DFT results

| Compound | Symmetry | System | Theory | Remark | Result |
|---|---|---|---|---|---|
| clean Si(001)-2×1, with one Sn atom just under the site | - | reaction SiH4(g) → SiH3* + H* (dissociative adsorption) at the two atoms of one dimer (bare Si and bare Si), 2.36 nm² cell | r2SCAN+rVV10 | this method missed its lab check on barriers | forward reaction barrier from the adsorbed state 0.21 eV; saddle-point energy relative to the separated reactants -0.18 eV; ΔE‡_rev 2.08 eV |
| fluorine-passivated Si(100)-2×1 surface with a single F on every dimer atom | - | Co atom (in C7H5CoO2; bonded to 7 C) of reacted CoCp(CO)2 (inserted into a surface Si-Si bond), coverage = 0.85/nm2 | HSE06 ΔSCF on r2SCAN+rVV10 geometries | its lab check passed, but had no case like this; its calibration, in a metal, may not carry over; other products may be lower; less sure for a transition metal in a compound | Co 2p3/2 core ionization energy (relative to the vacuum level of the surface with no adsorbate, calibrated using one experimental peak) 786.08 eV |
| amorphous InZnO_x (In/Zn = 1/3) | - | Zn atom (bonded to 4 O at 1.94 to 2.08 Å), defect-free, melt-quenched sample 1 | r2SCAN with semicore states | such values missed their lab check; a learned potential made the glass | ⁶⁷Zn quadrupole coupling C_Q (eQV_zz/h) 31.1 MHz |
| NH<sub>3</sub> on fluorinated bixbyite In<sub>2</sub>O<sub>3</sub>(111) (3.4 bridging F/nm²) | - | 0.56 intact molecules per nm² | r2SCAN+rVV10 | - | length of the shortest adsorbate-to-surface N-In bond 2.29 angstrom; shortest H···F hydrogen-bond distance (adsorbate N-H donor) 1.81 angstrom; largest change in N–H bond distance upon adsorption 0.013 angstrom |
| Al-terminated C15 Al2Y(100) with a flat, clean surface | - | (1×1) surface cell | PBEsol + Boltzmann transport | the same calculation in r2SCAN missed its lab check on pure metals | diffusivity of surface scattering, 1 - p (0 if perfectly specular) 0.386; dρ/d(1/t) per surface in the thick-film limit, averaged over transport directions 11.74 μΩ cm nm; Δρ·t per surface in the large-thickness limit (current along the higher-conductivity of two perpendicular in-plane axes) 10.62 μΩ cm nm; surface-scattering resistivity contribution times thickness, per surface of a thick film, with current along the more resistive of two perpendicular in-plane directions 12.86 μΩ cm nm; 1 - p, unrelaxed (0 for a specular surface) 0.398; Δρ·d per surface, thick-film limit, p = 0 30.40 μΩ cm nm |
| single gas-phase pair of neutral Rb and Au atoms | - | lowest-lying state found, unrestricted orbitals | scalar-relativistic r2SCAN | spin-contaminated, so the true ground state's may differ | net number of unpaired electrons at 0.45 Å 0.00 |
| NH<sub>2</sub>/NH-terminated a-Si<sub>3</sub>N<sub>4</sub> (4.3 NH<sub>2</sub> nm⁻², 4.3 NH nm⁻²) | - | etch step (*N)3SiF + HF(g) → (*N)2SiF2 + *NH (HF breaking the Si-N back bond), at the silicon atom that originally has one 1.61 Å Si-F bond and 1.74, 1.74 and 1.75 Å Si-N bonds, losing the 1.75 Å bond, 1.16 nm² per cell | transition-state theory on r2SCAN+rVV10 | this method missed its lab check on barriers; its edge-sharing tetrahedra may be unusually reactive; one patch of a glass that a learned potential made; one site of one small amorphous model; the surface is metastable, as it has a lower form | log₁₀ of the barrier-crossing rate (s⁻¹ per free site) from the gas phase at 250 °C and 1 Torr -8.6; log₁₀ of the barrier-crossing rate (s⁻¹ per free site) from the gas phase at 600 °C and 1 Torr -4.2; log10 of the rate constant in s⁻¹ for reaction from the adsorbed state at 25 °C -17.9; log10 of the rate constant in s⁻¹ for reaction from the adsorbed state at 250 °C -5.1; log10 of the rate constant in s⁻¹ for reaction from the adsorbed state at 600 °C 1.8 |
| bare Ru(0001) as against amorphous SiO<sub>2</sub> with 4.1 × 10¹⁴ OH/cm² | - | initial uptake of (1,3-cyclohexadiene)(p-cymene)ruthenium after the inhibitor aniline (100 Pa; a full layer wherever it stays), precursor pressure of 10 Pa | transition-state theory on r2SCAN+rVV10 (no better than guessing on published processes) | this method missed its lab check on sticking probabilities; first steps on ideal surfaces, not a film's selectivity; one patch of a glass that a learned potential made; the limits are for a further step that takes 1 s or no time; the slab has a lower form; this approach missed its lab check on selectivity; uptake on Ru(0001) may be too high; uptake on SiO2 may be too low | minimum log10 ratio of the uptake rate on Ru(0001) to that on SiO<sub>2</sub> at 150 °C -0.1; minimum log10 ratio of the uptake rate on Ru(0001) to that on SiO<sub>2</sub> at 250 °C 0.0; minimum log10 ratio of the uptake rate on Ru(0001) to that on SiO<sub>2</sub> at 350 °C 0.1; upper limit of log10 of the uptake rate on Ru(0001) over that on SiO<sub>2</sub> at 150 °C 5.8; upper limit of log10 of the uptake rate on Ru(0001) over that on SiO<sub>2</sub> at 250 °C 7.2; upper limit of log10 of the uptake rate on Ru(0001) over that on SiO<sub>2</sub> at 350 °C 8.3 |
| amorphous In-Ga-Zn oxide (In:Ga:Zn = 5:1:3) | - | Zn atom (bonded to 4 O and 1 H; to 4 O without the defect; 1.86 Å from the defect) at interstitial H (charge -1; as H on metal; nearest metals In at 1.8 Å, Zn at 1.9 Å, In at 2.7 Å, Zn at 2.8 Å and Zn at 3.6 Å) | LAK on r2SCAN geometries | such values missed their lab check; a learned potential made the glass; usually not the lowest form at this charge | ⁶⁷Zn quadrupole coupling C_Q (eQV_zz/h) -10.9 MHz |
| gas-phase reaction Zn(iPrCp)2 → Zn(iPrCp) + iPrCp | - | - | a collision-limit estimate on ωB97M(2)//PBE0-D3(BJ) | not checked against measurements | log10(k∞,max/s⁻¹) at 200 °C -6.7; log10(k∞,max/s⁻¹) at 300 °C -1.7; log10(k∞,max/s⁻¹) at 400 °C 1.8 |
| α-cristobalite SiO2(101) with 4.9 single silanols per nm², then modified (added HCl: 0.6 per nm²) | - | recoil ejection of Cl from the surface, primary knock-on atom Cl, 1.59 Å deeper than the outermost atom, 1 Cl–Si bond to the slab, directed along the normal toward vacuum, 1.63 nm² cell, 0 K | r2SCAN molecular dynamics | not checked against measurements | est. post-escape outward K.E. of Cl (recoil energy 6.793 eV) 0.35 eV; est. post-escape outward K.E. of Cl (recoil energy 6.948 eV) 0.48 eV; est. post-escape outward K.E. of Cl (recoil energy 7.384 eV) 0.83 eV |
| missing O atom near the interface of amorphous Al<sub>2</sub>O<sub>3</sub> with amorphous InGaZn<sub>4</sub>O<sub>7</sub> | - | at a depth of 1.3 Å in amorphous Al<sub>2</sub>O<sub>3</sub> from interface 2, with 2 Al and 1 In nearest neighbors | HISS | one site in one model; shallow levels aren't counted; includes a wider rearrangement of the stack; a lower structure may be missing | stable charge q between the valence and conduction band edges of a-InGaZn<sub>4</sub>O<sub>7</sub> 2 e |
| InGaZnO4 (R3m) with Zr on 25% of the Zn sites (3.1×10²¹ cm⁻³) | - | crystal with Ga and Zn in separate layers, periodic array of neutral dopants, at the undoped r2SCAN lattice, no spin-orbit coupling | TASK on r2SCAN geometries | not checked against measurements | band velocity at the Fermi surface normalized to the undoped band's (corrected for the dopant array's band folding) 0.94; Fermi-surface spectral weight of the unfolded band 81 %; Zr character of the band at the Fermi surface 7.6 %; projected weight of the undoped band on the atom to be replaced, at the Fermi surface 1.9 % |
| CH<sub>3</sub>CH<sub>2</sub>OH* dissociation to CH<sub>3</sub>CH<sub>2</sub>O* + H* at the (110) surface of tungsten | - | - | r2SCAN+rVV10//rev-vdW-DF2 | not checked against measurements | energy of reaction with all species adsorbed separately -1.72 eV |
| ZnI⁻ + F dissociation channel of electron attachment to an isolated ZnFI molecule | - | - | ωB97M-V//ωB97X-D3(BJ) | not checked against measurements | E<sub>th</sub> (thermochemical, 0 K) 2.76 eV |
| tetragonal TiAl<sub>3</sub> (titanium trialuminide) | I4/mmm | substitutional germanium on the aluminum site, most stable of the symmetry-inequivalent sites, chemical-potential limits from the pure elements or the onset of spontaneous vacancies, other compounds neglected | r2SCAN meta-GGA | not checked against measurements | heat of solution of bulk germanium at the Ti-rich limit -0.64 eV; heat of solution of bulk germanium at the Al-rich limit -0.05 eV |
| gas-phase ion-pair formation e⁻ + GaPhCl2 → GaCl2⁻ + Ph⁺ + e⁻ | - | - | ωB97M-V//ωB97X-D3(BJ) | not checked against measurements | E<sub>th</sub> (thermochemical, 0 K) 8.64 eV |
| Si<sub>40</sub>O<sub>40</sub>N<sub>18</sub>C<sub>10</sub>H<sub>14</sub> model of amorphous SiOCN with 11 at.% hydrogen | - | one NH3 molecule, lowest-energy solute site in one amorphous cell, centred 2.4 Å from the nearest atom of the solute-free host, minimum solute–host separation r(H–O) = 2.04 Å | r2SCAN+rVV10 | not checked against measurements; the glass is a bond-switching model | dissolution energy (referenced to the free gas, negative if favorable) -0.80 eV; zero-point energy correction to the solution energy 0.15 eV |
| the reaction CHCCH* → CHC* + CH* on Ni/Si-terminated NiSi(111) precovered with 10.4 Si per nm² | - | 1.16 nm² cell | RPBE//rev-vdW-DF2 | the surface itself rearranges | transition-state energy relative to the adsorbed reactant 2.13 eV; reverse reaction barrier with respect to separately adsorbed products 2.22 eV; transition-state destabilisation relative to the clean surface, both energies referenced to the gas (positive = less stable) 0.32 eV |
| monoclinic InGaZnO<sub>4</sub> (IGZO) | P2/m | nitrogen–zinc complex (N<sub>O</sub>–Zn<sub>Ga</sub>), Ga and Zn ordered in rows, charge +3, C1 symmetry, local vibrational mode: the highest of 3 | r2SCAN meta-GGA | - | mode kinetic energy fraction on the defect N 0.62; fraction of the mode's kinetic energy on an O atom 1.36 Å from the defect's N (larger fraction of 2 such atoms) 0.21; fractional contribution to the mode's kinetic energy from the smaller contributor of 2 oxygen atoms 1.36 Å from the defect's nitrogen 0.17 |
| La-doped monoclinic HfO<sub>2</sub> (P21/c) with La on 6.25% of cation sites and charge-compensating vacancies on 1.56% of O sites | - | cell and ions relaxed to zero stress, single Hf<sub>30</sub>La<sub>2</sub>O<sub>63</sub> SQS cell | DFT (PBEsol) | not checked against measurements | direction-averaged optical permittivity 4.94 |
| monoclinic NiW<sub>2</sub>P<sub>3</sub> | C2/m | r2SCAN-optimized geometry with lattice parameters b < c < a | PBEsol + Boltzmann transport with a constant relaxation time | the same calculation in r2SCAN missed its lab check on Hall coefficients for a constant mean free path | orientation-averaged normal Hall coefficient at 295 K (low field, negative for n-type conduction) 0.169 ×10⁻¹⁰ m³/C |
| MoF<sub>3</sub>Cl<sub>3</sub> → MoF<sub>3</sub>Cl<sub>2</sub> + Cl (gas phase) | - | - | B2GP-PLYP-D3(BJ)//ωB97X-D3(BJ) | not checked against measurements | energy required to break the bond at T = 0 K 1.83 eV |
| clean Si(001)-2×1, strained by +3.0% in its plane | - | reaction Te (adatom) + Si (top layer) → Te (top layer) + Si (adatom) (an adatom's exchange into the top layer), 2.51 nm² cell | RPBE//r2SCAN+rVV10 | not checked against measurements; a bare dimer is flat rather than buckled in some state; its electronic state is in doubt; on this stretched face a flat dimer may be lower | activation barrier from the start of the path 1.41 eV; ΔE‡_rev 1.41 eV; overall kinetic barrier (largest cumulative energy climb between any state and a later one) 2.08 eV |
| gas-phase dissociation BMe(OMe)2 → B(OMe)2 + CH3 | - | - | ωB97M-V//ωB97X-D3(BJ) | not checked against measurements | energy required to break the bond at T = 0 K 4.59 eV |
| amorphous WO<sub>3</sub> with 4.1 × 10¹⁴ OH/cm² (model of W native oxide) | - | reaction O-H* + MoOCl4 → O-MoOCl3* + HCl, lateral cell area: 1.46 nm² | rev-vdW-DF2//r2SCAN+rVV10 | r2SCAN+rVV10 missed its lab check on barriers; a lower path may exist; one patch of a glass that a learned potential made; the saddle may be that of another motion | transition-state energy relative to the adsorbed state 0.73 eV; E<sub>TS</sub> − E(separated reactants) -0.06 eV |
| electron-impact dissociative attachment of SiHFCl<sub>2</sub> gas forming SiFCl<sub>2</sub> and H⁻ | - | - | B2GP-PLYP-D3(BJ)//ωB97X-D3(BJ) | not checked against measurements | E<sub>th</sub> (thermochemical, 0 K) 3.42 eV |
| reaction TiCpNCl* → TiNCl* + (Cp)* on N/Ti-terminated TiN(100) | - | - | optB88-vdW//rev-vdW-DF2 | the same calculation in rev-vdW-DF2 missed its lab check; DFT didn't follow the whole path | transition-state energy relative to the adsorbed reactant 1.29 eV |
| zinc-blende GeSi | F-43m | substitutional selenium on the germanium site, modeled as ordered, q = +2 defects at 1E20/cm³, 300 K, single-mode relaxation-time approximation, no phonon scattering by electrons or holes | r2SCAN + T-matrix and Boltzmann transport | this method missed its lab check on dopants that give free carriers; the real, disordered material conducts heat much less well | cut-off frequency below which phonon modes account for 50% of the lattice heat conduction 1.9 THz; mean free path below which phonons carry 50% of the heat 830 nm |
| gas-phase dissociative ionization e⁻ + AsCl2(SMe) → AsCl(SMe)⁺ + Cl + 2 e⁻ | - | - | B2GP-PLYP-D3(BJ)//ωB97X-D3(BJ) | not checked against measurements | E<sub>th</sub> (thermochemical, 0 K) 10.69 eV |
| amorphous InGaO_x (In/Ga = 1/2) | - | O atom (bonded to 3 Ga; 2.29 Å from the defect) at an O vacancy holding two H (charge +2; as one H on metal and a hydroxyl; the missing O was bonded to 4 Ga; nearest metals Ga at 1.8 Å, Ga at 2.0 Å, Ga at 2.2 Å, Ga at 2.2 Å and Ga at 3.3 Å) | r2SCAN meta-GGA | not checked against measurements; a learned potential made the glass; without the cell's charged background, about 0.2 eV higher per unit of positive charge; with the core hole its sign may differ | O 1s binding energy shift in the initial-state approximation, relative to the O mean in the pristine film 0.50 eV; O 1s binding energy shift in the initial-state approximation, relative to the same atom without the defect 0.67 eV |
| cubic RuAl (ruthenium aluminide) | Pm-3m | suspended (110)-oriented film, 1.05 nm in thickness,, 5 layers of atoms, upper face decorated with ordered oxygen adatoms at an areal density of 7.9 nm⁻² | r2SCAN meta-GGA | not checked against measurements; magnetic here, unlike the bulk, perhaps spuriously | energy of adsorption per oxygen atom from 1/2 O<sub>2</sub>, negative when bound, neglecting zero-point vibrations -3.28 eV |